Calculated properties

At the DFT (PBEsol) level, PdNi2 (10-10) in P-3m1 (4.5 Å thick layer) shows an E_surf of 2.14 J m-2.
At the BEEF-vdW level, VCoGe (1 0 0) in Pnma (14.9 Å thick layer) shows a D(E) averaged from about 0.2 eV below to about 0.2 eV above E_F of 0.704 states/eV per atom.
According to HSE06 hybrid DFT, MgSc2Ir (1 1 0) in Fm-3m (4.7 Å thick layer) has a WF of 3.60 eV.
At the DFT (PBEsol) level, a neutral Zn monovacancy (site 3 of 3) in MgPd6Zn5 in Cmmm (36-atom host supercell) shows a D(E) averaged from about 0.4 eV below to about 0.4 eV above E_F of 0.232 states/eV per atom.
At the DFT (PBEsol) level, neutral antisite S on the Se sublattice (site 2 of 3) in Hf3ZrS5Se3 in P3m1 (36-atom simulation cell, with respect to the elemental phases) (remark: doubtful: it includes the strain energy of another functional's geometry) shows a ΔE_f of -0.48 eV.
At the PET-OMat-S (machine-learned potential) level, In5N3As2 in R-3m shows a VRH shear modulus G of 33.55 GPa, an aggregate Young's modulus Y (VRH) of 90.18 GPa, an elastic stiffness constant C11 of 133.3 GPa, an elastic stiffness constant C12 of 90.66 GPa, an elastic stiffness constant C13 of 68.47 GPa and an elastic stiffness constant C33 of 146.2 GPa.
According to DFT-LDA, Mg substituting for Zr in ZrS in P4/nmm (12.5% Mg) has a D(E) averaged from about 0.4 eV below to about 0.4 eV above E_F of 0.558 states/eV per atom.
According to vdW-DF-cx, SrMg2As2 (11-20) in P-3m1 (13.2 Å thick layer) has a valence band maximum below the vacuum level of 4.05 eV.
According to BEEF-vdW, Tl3CoCl5 in I4/mcm has a maximum site-projected spin moment of 2.434 Bohr magnetons.
At the r2SCAN meta-GGA level, FeCo4 (0001) in R-3m (12.0 Å thick layer) shows a net spin moment of 2.05 Bohr magnetons per atom.
At the WC level, Pd at the Au position (next to 2 Au and 8 Cu) in Au5Cu4Al in P4/mmm (1 out of 20) shows a D(E) averaged from about 0.4 eV below to about 0.4 eV above E_F of 0.281 states/eV per atom.
At the DFT (PBEsol) level, SrRh2 (10-10) in P63/mmc (9.3 Å thick layer) shows an E_surf of 1.20 J m-2.
According to HSE06 hybrid DFT, Nb at the W position (6-fold site) in a sheet of WSTe (1 out of 12) has a WF of 5.09 eV.
At the HSE06 hybrid DFT level, a neutral S monovacancy (site 2 of 3) in InGaS3 in P61 (30-atom host supercell) shows an average outward relaxation of the first-neighbor shell around the defect of -0.103 Å and a maximum host-atom displacement Δr_max of 0.539 Å.
According to PET-OMAD-S (machine-learned potential), Mg2CdZnSe4 in P3m1 (remark: without LO-TO splitting) has a highest-frequency Γ mode without LO–TO splitting of 303 cm^-1.
At the mTASK level, a neutral Sb monovacancy in Rb2CaMgSb2 in P-4m2 (24-atom host supercell) shows a computed widest DOS gap near the Fermi level E_F of 0.764 eV and a computed ε(lowest unoccupied) − ε(highest occupied) of 0.764 eV.
At the r2SCAN meta-GGA level, Sn at the vanadium position (7-fold site) in nickel(II) metavanadate (NiV2O6) in Amm2 (1 out of 8) (remark: doubtful: the moment doesn't fit the electron count, so bands are partly filled on this k-mesh) shows a total spin moment m_s of the cell of 7.562 Bohr magnetons and a maximum site-projected spin moment of 1.635 Bohr magnetons.
At the rVV10 level, Ta2SnTe6 in C2/m shows a D(E) averaged from about 0.4 eV below to about 0.4 eV above E_F of 0.537 states/eV per atom, a VRH shear modulus G of 16.32 GPa, an aggregate Young's modulus Y (VRH) of 41.87 GPa and a Hill-averaged Poisson ratio of 0.283.
According to r2SCAN meta-GGA, Cu substituting for Ni in RhPdNiAl in F-43m (1 in 8) has a lattice parameter a of 5.948 Å, a doped-site bond distance d_avg, averaged over the 8 nearest neighbours of 2.580 Å and a relative change in mean atomic volume of 0.368 %.
At the PET-OMAD-S (machine-learned potential) level, TaAu2Cu in P4mm shows a lowest zone-center optical phonon frequency (negative if imaginary) of 68.94 cm^-1.
At the r2SCAN+rVV10 level, Sr6NiPt in P312 shows a ΔH_mix relative to Sr3Pt (P6322) and Sr3Ni (P6322) of 0.441 meV/atom.
According to DFT-LDA, Te substituting for Se in Zr2Se in P63/mmc (1 in 8) (remark: doubtful: it includes the strain energy of another functional's geometry) has a ΔE_sub of 1.38 eV.
At the r2SCAN meta-GGA level, Cl at the C position in TaMo3CN3 in P3m1 (1 out of 4) (remark: doubtful: the average over energy may be far from the value at the Fermi level itself, and can even change the other way) shows a D(E) averaged from about 0.4 eV below to about 0.4 eV above E_F of 0.357 states/eV per atom.
According to DFT (PBEsol), Sn3Ge2Si7 in Cm has a VRH shear modulus G of 37.54 GPa, an aggregate Young's modulus Y (VRH) of 95.58 GPa, a Hill-averaged Poisson ratio of 0.273 and a theoretical Vickers hardness (H_v, empirical model) of 5.669 GPa.
At the DFT (PBEsol) level, CrRh (1 1 0) in P4/mmm (7.4 Å thick layer) (remark: doubtful) shows a WF of 4.73 eV.
At the r2SCAN meta-GGA level, neutral antisite Sc on the Y sublattice in YSc2O4 in Cmcm (42-atom simulation cell, with respect to the elemental phases) shows a ΔE_f of 0.26 eV.
According to HSE06 hybrid DFT, VNbO4 in C2/m has a lattice parameter a of 12.55 Å, a b-axis length of 3.815 Å, a c-axis lattice parameter of 6.675 Å, a mass per unit volume of 4.532 g/cm^3, an avg. NN distance r_NN of 1.888 Å and an angle β between the conventional lattice vectors a and c of 107.7 °.
According to DFT-LDA, B at the N position (next to 4 Ti and 2 Zr) in ZrTi3N4 in I4/mmm (1 out of 16) has a D(E) averaged from about 0.4 eV below to about 0.4 eV above E_F of 0.393 states/eV per atom.
According to DFT (PBEsol), V3W3Mo2 in Immm has a computed E_g of 0.00 eV.
According to r2SCAN+D4, In at the Hg position in Mg3HgTe4 in P-43m (1 out of 4) (remark: doubtful) has a total spin moment m_s of the cell of 0.481 Bohr magnetons and a maximum site-projected spin moment of 0.107 Bohr magnetons.
At the r2SCAN+D3(BJ)-ATM level, Ta2Ru5As (1 0 0) in Pbam (10.8 Å thick layer) shows a computed E_g of 0.00 eV.
According to HSE06 hybrid DFT, Ga at the Zn position (site 5 of 5) in Mg3Zn5S5Te3 in P3m1 (1 out of 15) (remark: doubtful: the cell isn't fully relaxed) has a computed widest DOS gap near the Fermi level E_F of 0.930 eV, a computed ε(lowest unoccupied) − ε(highest occupied) of 0.181 eV, a total spin moment m_s of the cell of 1 Bohr magnetons and a maximum site-projected spin moment of 0.224 Bohr magnetons.